Calculations on rhombohedral PS3TlZn3 (space group R3m) with r2SCAN+rVV10 yield a mass per unit volume of 5.13 g/cm3, an energy above the convex hull of competing phases of 138 meV atom⁻¹ and a cohesive energy per atom of 3.13 eV per atom.